Simulation summary

hexagonal In5Sb (#189) by r2SCAN => cell volume per atom 26.9 Å³/atom
ε-Fe3C by r2SCAN => real part of the dielectric constant at a wavelength of 633 nm 3.0, imaginary permittivity ε″ at 633 nm 23
monoclinic Li2TlRhF6 (#15) by r2SCAN => r2SCAN gap without SOC 2.45 eV
monoclinic Al2TiBr8 (#15) by r2SCAN+U+rVV10 => mean combined spin moment of each Ti atom and the polarization it induces 2 μ_B
SrCa2Sc6O12 (P-3) by r2SCAN => avg. Bader charge (Sr) 1.60 e, avg. Bader charge (Ca) 1.55 e, avg. Bader charge (Sc) 2.08 e, avg. Bader charge (O) -1.43 e
monoclinic Rb3KAu2As2 (#6) by r2SCAN+rVV10 => m*h (14° off [101]) 1.6 m0, m*h (12° off [10−1]) 2.9 m0, effective mass of holes in the b direction 3.5 m0
orthorhombic SrLaPt (#59) by r2SCAN+rVV10 => incompressibility 26 GPa
hexagonal Ba2Sr3Bi3 (#193) by HSE06 => computed E_gap 0.00 eV
hexagonal BaGa5 (#191) by r2SCAN => incompressibility 45 GPa
tetragonal SrCo4In2Ge4 (#121) by r2SCAN => mh (∥ ab) 1.5 m0, hole eff. mass (c direction) 0.61 m0
orthorhombic LaCrSb3 (#57) by r2SCAN+rVV10 => heat of formation -0.66 eV/atom
orthorhombic CaLaCu3 (#63) by r2SCAN => nearest-neighbour spacing d(Cu–Cu) 2.46 angstrom, nearest-neighbour Ca–Cu distance 2.95 angstrom, nearest-neighbour La–Cu distance 3.16 angstrom
tetragonal Mg5In2Al (#139) by r2SCAN => real part of the dielectric constant at a wavelength of 633 nm -36, imaginary permittivity ε″ at 633 nm 21
monoclinic C2H9Cl2N5 (#14) by r2SCAN+rVV10 => avg. Bader charge (C) 1.84 e, avg. Bader charge (H) 0.50 e, avg. Bader charge (N) -1.33 e, avg. Bader charge (Cl) -0.77 e
monoclinic Cs2V2O5 (#12) by r2SCAN+U => mean Bader basin volume V_Bader of Cs 32.5 Å³, mean Bader basin volume V_Bader of V 7.8 Å³, mean Bader basin volume V_Bader of O 15.4 Å³
monoclinic MgZnMn4S8 (#12) by r2SCAN => cell volume per atom 18.6 Å³/atom
defect chalcopyrite ZnGa2S4 (#82) by r2SCAN => B/G 1.61, vl 4.99 km s⁻¹, shear-wave speed cs 2.91 km s⁻¹, average sound velocity 3.23 km s⁻¹, Debye temperature θD 349 K, minimum lattice contribution to the thermal conductivity 0.79 W/m·K
Ca2SnBi4 (I4/mmm) by r2SCAN+rVV10 => 5s orbital population per Sn atom (occupied states) 1.8, Sn 5s-band center vs. EF (occupied states) -6.90 eV, 5p orbital population per Sn atom (occupied states) 2.6, Sn 5p-band center vs. EF (occupied states) -3.00 eV, 6s orbital population per Bi atom (occupied states) 1.9, Bi 6s-band center vs. EF (occupied states) -10.89 eV
orthorhombic BaAg5In7 (#44) by r2SCAN => heat of formation -0.21 eV/atom
orthorhombic ScTi2Pd2In3 (#38) by r2SCAN => C44 46.8 GPa, C55 54.8 GPa, C66 56.2 GPa
YAgSnS3 (C2/m) by r2SCAN => effective mass of holes in the b direction 0.22 m0, hole effective mass perpendicular to the ab plane 0.49 m0, mh* (∥ a) 0.75 m0
monoclinic KSrCuBr4 (#11) by r2SCAN+rVV10 shifted to the HSE06 gap => index of refraction along b at a wavelength of 589 nm 1.82, 589 nm refractive index for polarization 41° off the c-axis 1.84, n (λ = 589 nm, E at 23° to a) 1.86
La6RuPt3 (P21/c), 99Ru Mössbauer spectrum by r2SCAN => ruthenium isomer shift referenced to metallic ruthenium 0.46 mm/s, Ru Mössbauer quadrupole coupling constant e²qQ 0.27 mm/s, principal EFG component Vzz at the Ru site 3.50 ×10²¹ V/m², ηQ(Ru) 0.53
triclinic Ag5Pd2F12 (#2) by r2SCAN => net spin moment 0.00 μ_B/atom